Calculations on a (110) film of InP (about 8 Å thick) with HSE03 yield a calculated bandgap of 1.80 eV. With GGA-PBEsol, we obtain for a (11-20)-oriented surface of Li-Ba-Bi compound LiBaBi (space group #187) (12.1 Å film) an average nearest-neighbor distance ⟨dNN⟩ of 2.981 Å, a vertical distance between the film's topmost and bottommost nuclei of 9.642 Å and a shortest interatomic distance of 2.660 Å. With GGA-PBEsol, we obtain for a (010)-oriented surface of GST225 (Ge2Sb2Te5) (space group #8) (6.0 Å film) an ionization energy of 4.38 eV. Calculations on a (110)-oriented surface of thallium arsenide TlAs (space group #216) (9.0 Å film) with GGA-PBE yield an average nearest-neighbor distance ⟨dNN⟩ of 2.719 Å, a vertical distance between the film's topmost and bottommost nuclei of 7.308 Å and a shortest interatomic distance of 2.708 Å. With DFT-LDA, we obtain for a (11-20)-oriented surface of ZrMoCN (space group #156) (6.0 Å film) an E_vac − EF of 3.92 eV. Calculations on Mg4Zn2CdO7 (space group C2/m) with r²SCAN+rVV10 yield a mean atomic volume of 10.0 A^3/atom. Calculations on metallic silver (Ag) with DFT-LDA yield a unit-cell edge length a of 4.001 Å, a mass density of 11.19 g/cm³, an average nearest-neighbor distance ⟨dNN⟩ of 2.829 Å and a shortest interatomic distance of 2.829 Å. When it is measured, a = 4.086 Å (fcc, 298 K) and the density is 10.5 g/cm³ (pure). With PBE+D3(BJ), we obtain for substitutional arsenic on the selenium site (AsSe) (site 2 of 3) in TaMoSSe3 (space group #156) (1 in 12) a density of states N(E) averaged over approximately EF ± 0.4 eV of 0.480 states/eV per atom. Calculations on InGa2Al3N6 (space group Pm) with HSEsol yield a calculated widest gap in the density of states around EF of 3.081 eV and a calculated energy gap between occupied and unoccupied states of 3.081 eV. With PET-MAD-S 1.6 (machine-learned potential), we obtain for a (100)-oriented surface of barium copper arsenide BaCu2As2 (space group #139) (6.3 Å film) a surface energy γ of 0.89 J/m2. With HSE06@PBE, we obtain for a (11-20)-oriented surface of PbSnSeTe (space group #160) (8.8 Å film) a calculated bandgap of 1.17 eV. Calculations on the cobalt nickel silicide CoNiSi2 (space group #25) with DFT-LDA yield a density of states N(E) averaged over approximately EF ± 0.2 eV of 0.422 states/eV per atom, an average electron speed at the Fermi level of 3.551 10⁵ m/s, a spin polarization around the Fermi energy of -23.91 % and a largest single-site spin moment (m_max) of 0.278 Bohr magnetons.